Calculated properties

r2SCAN gives Zr5As2Te4 in C2/m a ΔHf of -1.17 eV per atom.
r2SCAN predicts that the (110) surface of TiVW2 in Immm has a surface energy σ of 3.04 J/m2.